YHfF7 (P21), silver interstitial defect by DFT-r2SCAN => change in total magnetic moment of the cell on adding one Ag atom 1 Bohr magnetons